Formula & Space group & Functional & Result & measured \\
\hline
ThScB4 & P6/mmm & PBEsol & formation energy -0.68 eV per atom & - \\
(CF4)(ClF) & Pm & rev-vdW-DF2 & magnetic moment 0.00 μB per atom & - \\
monoclinic KHgScS3 & P21/m & r²SCAN+rVV10 & static dielectric constant 12.8 & - \\
orthorhombic indium monoiodide (InI) & Cmcm & r²SCAN+rVV10 & density 5.58 g/cm³; cohesive energy 2.57 eV/atom & density = 5.32 g/cm³ (orthorhombic, 298 K), cohesive energy = 2.35 eV per atom \\